Q: What does LAK on r2SCAN geometries give for the 12 In atoms in amorphous In-Ga-O with In:Ga = 1:5 (defect-free, quenched sample 8) (remark: such values missed their lab check, which had only other elements; a learned potential made the glass)?
A: The mean absolute ¹¹⁵In quadrupolar coupling constant C_Q over all sites is 220 MHz, the site-averaged magnitude of the ¹¹⁵In NMR quadrupolar coupling C_Q (5 sites with 5 O in the first coordination shell) is 224 MHz and the site-averaged magnitude of the ¹¹⁵In NMR quadrupolar coupling C_Q (6 sites with 6 O in the first coordination shell) is 215 MHz.